Computed values

Li₂PbS₂Se (space group Cmc2₁) by TM (remark: doubtful) -> electron effective mass m* 0.76 m₀